When a surface Ga atom (bonded to 4 O, and to O of the adsorbate; 1.9 Å below the adsorbate-free surface's top heavy atom) beside the adsorbed product of the step OH* + H2O2 → OOH* + H2O on (010)-oriented β-Ga2O3 with a hydroxylated surface (terminal OH: 5.8 × 10¹⁴ cm⁻², bridging OH: 5.8 × 10¹⁴ cm⁻²) (surface concentration Γ = 0.73 nm⁻²) is calculated with r²SCAN+rVV10 (remark: the product may have lower forms), the d_min(Ga–O) is 1.88 Å, the largest bond length d(Ga–O) is 2.01 Å and the interatomic distance of the Ga-O bond (substrate to adsorbate) is 1.88 Å. When a surface Ga atom (bonded to 4 O, and to O of the adsorbate; 2.3 Å below the adsorbate-free surface's top heavy atom) beside the adsorbed product of the step O-GaEt2* + H2O → O-GaEt(OH)* + C2H6 (earlier: GaEt3 binds at O-H and loses Et as C2H6) on non-crystalline InGaZnO4 carrying 6.9 OH per nm² of surface (surface concentration Γ = 0.86 nm⁻²) is calculated with r²SCAN+rVV10 (remark: one small patch, and a learned potential made the glass; the surface is metastable, as it has a lower form; the product may have lower forms), the d_min(Ga–O) is 1.89 Å, the largest bond length d(Ga–O) is 2.02 Å and the interatomic distance of the Ga-O bond (substrate to adsorbate) is 2.02 Å.